DFT results

PBEsol run on Co3Pt4Ni2 in C2/m, (100) surface, 7.8 Å film finished: surface energy = 2.41 J m⁻²
r2SCAN run on N5 Ti2 V2 Zr1 in I4/mmm, (110) slab, 8.5 Å thick film finished: surface energy = 1.21 J m⁻²
HISS run on La3 Zn2 in I4/mmm, (101) slab, 3.7 Å thick film (remark: doubtful: it includes the strain energy of another functional's geometry) finished: surface energy = 0.92 J m⁻²
CHGNet 0.3.0 (machine-learned potential) run on F1 Nd1 S1 in P4/nmm, (100) slab, 3.9 Å thick film finished: surface energy = 0.51 J m⁻²
r²SCAN+SOC run on RuZn2Si in P63/mmc, (10-10) surface, 6.9 Å film finished: surface energy = 1.93 J m⁻²
rev-vdW-DF2 run on Ga1 Pt5 Zn4 in P4/mmm, (110) slab, 8.0 Å thick film (remark: doubtful: it includes the strain energy of another functional's geometry) finished: surface energy = 1.69 J m⁻²
PBEsol+U run on Cs₂UO₄ (cesium monouranate) in I4/mmm, (100) slab, 4.4 Å thick film finished: surface energy = 0.46 J m⁻²
r2SCAN run on C1 Hf2 Ni1 in Cmcm, (001) slab, 8.4 Å thick film finished: surface energy = 2.68 J m⁻²
optPBE-vdW run on N4 Ti1 V1 Zr2 in R3m, (11-20) slab, 4.6 Å thick film (remark: doubtful: it includes the strain energy of another functional's geometry) finished: surface energy = 2.62 J m⁻²
HSE06 run on ThCrS3 in Pnma, (100) surface, 7.1 Å film (remark: not the ground state; doubtful: it includes the strain energy of another functional's geometry) finished: surface energy = 0.45 J m⁻²
vdW-DF-cx run on Ga1 Ni2 Y2 in Immm, (100) slab, 8.3 Å thick film (remark: doubtful: it includes the strain energy of another functional's geometry) finished: surface energy = 1.79 J m⁻²
PBEsol run on Ti3Pd4In2 in P-3m1, (10-10) surface, 3.8 Å film finished: surface energy = 1.68 J m⁻²